r²SCAN gives rhombohedral Rb₄HgP₂ (R-3m, no. 166) a formation energy of -0.47 eV/atom. r²SCAN gives orthorhombic CaInCrSe₄ (Imma, no. 74) a formation energy of -1.09 eV/atom. r2SCAN+U+rVV10 predicts that Cu5O2(AsO4)2 (P-1) has a formation energy of -1.08 eV/atom. r²SCAN gives trigonal AgInS₂ (P3m1, no. 156) a formation energy of -0.55 eV/atom. r²SCAN gives cubic Ba₂HoNbO₆ (Fm-3m, no. 225) a formation energy of -3.42 eV/atom. r²SCAN gives SrBi4Ti4O15 (Cmc21) a formation energy of -2.53 eV/atom. r2SCAN+rVV10 gives monoclinic MgCd₂SeS₂ (Cc, no. 9) a formation energy of -1.04 eV/atom. r²SCAN gives rhombohedral La₂ThB₆C₃ (R-3m, no. 166) a formation energy of -0.53 eV/atom. r²SCAN gives orthorhombic Fe₅CoGa₂ (Pbam, no. 55) a formation energy of -0.13 eV/atom. r²SCAN gives rhombohedral LiWO₃ (R3c, no. 161) a formation energy of -2.29 eV/atom. r2SCAN+rVV10 predicts that orthorhombic Sc₄Al₂N (Cmmm, no. 65) has a formation energy of -0.94 eV/atom. r²SCAN gives rhombohedral HgZnO₂ (R-3m, no. 166) a formation energy of -0.96 eV/atom. r2SCAN+rVV10 predicts that Ba2RhZn (P63/mmc) has a formation energy of -0.32 eV/atom. r²SCAN predicts that Co2NbSi (Fm-3m) has a formation energy of -0.36 eV/atom. r2SCAN+rVV10 predicts that LiAsF6 (R-3) has a formation energy of -2.63 eV/atom. r²SCAN predicts that NZP-type RbZr₂(AsO₄)₃ has a formation energy of -2.29 eV/atom. r²SCAN gives cementite-type Pd₃P a formation energy of -0.51 eV/atom. r²SCAN gives orthorhombic La₂NiRh (Amm2, no. 38) a formation energy of -0.53 eV/atom. r²SCAN gives wurtzite-derived ZnTiN₂ a formation energy of -1.07 eV/atom. r²SCAN gives Te2O5 (P21) a formation energy of -1.03 eV/atom. r²SCAN predicts that Nd2O3 (P-3m1) has a formation energy of -3.61 eV/atom. In the lab, it shows a formation enthalpy of -435 kcal/mol (298 K). r2SCAN+rVV10 predicts that CdAlSbS (Pca21) has a formation energy of -0.55 eV/atom. r²SCAN gives orthorhombic V₃CrIr₄ (Cmmm, no. 65) a formation energy of -0.50 eV/atom. r²SCAN predicts that Rb2Tl2PbO6 (C2/m) has a formation energy of -1.12 eV/atom.